Computed values

| crystal | case | theory | remark | result |
|---|---|---|---|---|
| intergranular diffusion of chlorine along the Σ3(111)[1$\bar{1}$0] symmetrical tilt boundary of bcc molybdenum | - | RPBE | the same calculation in r2SCAN missed its lab check | Cl interstitial(cy) migration barrier along [1$\bar{1}$0] 1.25 eV; Cl interstitial(cy) migration barrier along [11$\bar{2}$] 1.27 eV |
| Cl diffusion along the coincidence interface of Mo(110) with Ti-terminated TiN(111) | 14:13 coincidence cell, rotation angle 0.8°, TiN strained by 0.2% and -2.7% | GGA-PBEsol | the same calculation in r2SCAN missed its lab check; an idealized interface | Cl interstitial(cy) migration barrier along [$\bar{1}$11] 2.22 eV; Cl interstitial(cy) migration barrier along [1$\bar{1}$2] 2.22 eV |